DFT results

the reaction cyclo[C(O)CCH2CHCHCCHCH]* + O* → cyclo[C(O)CCHCHCHCCHCH]* + OH* on Rh(100)
functional: harmonic transition-state theory on rev-vdW-DF2
remark: this method missed its lab check on barriers
log10 of the forward rate constant in s⁻¹ at 200 °C, per site at unit coverages: 3.8
log10 of the forward rate constant in s⁻¹ at 300 °C, per site at unit coverages: 5.4
log10 of the forward rate constant in s⁻¹ at 400 °C, per site at unit coverages: 6.6
log10 of the reverse rate constant in s⁻¹ at 300 °C, per site at unit coverages: 4.3

dissociation of adsorbed CH₃OH into adsorbed CH₂OH and H on CH₂CHCHCH₂-precovered Ru(0001) (2.0 CH₂CHCHCH₂ per nm²), 1.02 nm² cell
functional: harmonic transition-state theory on optB88-vdW//rev-vdW-DF2
remark: the same calculation in rev-vdW-DF2 missed its lab check on clean surfaces' barriers
decadic logarithm of the forward rate coefficient in s⁻¹ at 200 °C: 5.5
decadic logarithm of the forward rate coefficient in s⁻¹ at 300 °C: 6.6
decadic logarithm of the forward rate coefficient in s⁻¹ at 400 °C: 7.5
log10 of the reverse rate constant in s⁻¹ at 300 °C, per site at unit coverages: 5.4

loss of one O atom from adsorbed OC(O)CC(O)O to the Ir(100) surface, leaving OC(O)CCO* and O*
functional: harmonic transition-state theory on optB88-vdW//rev-vdW-DF2
remark: the same calculation in rev-vdW-DF2 missed its lab check on barriers; the saddle has no imaginary mode on a rigid slab
decadic logarithm of the forward rate coefficient in s⁻¹ at 200 °C: 6.3
decadic logarithm of the forward rate coefficient in s⁻¹ at 300 °C: 7.7
decadic logarithm of the forward rate coefficient in s⁻¹ at 400 °C: 8.6
log10 of the reverse rate constant in s⁻¹ at 300 °C, per site at unit coverages: 9.5

reaction Mo((CH3)3CN)2(N(CH3)2)2* → Mo(CH3C(CH2)(CH3)N)((CH3)3CN)(N(CH3)2)2* + H* on Mo(321) precovered with 1.8 (CH3)3CN per nm², 1.67 nm² cell
functional: harmonic transition-state theory on RPBE//rev-vdW-DF2
remark: it may split as it lands; may be too fast, as any rise to the separated fragments isn't counted; the reactant is unbound in this method, so this means little
decadic logarithm of the forward rate coefficient in s⁻¹ at 200 °C: -7.4
decadic logarithm of the forward rate coefficient in s⁻¹ at 300 °C: -4.1
decadic logarithm of the forward rate coefficient in s⁻¹ at 400 °C: -1.7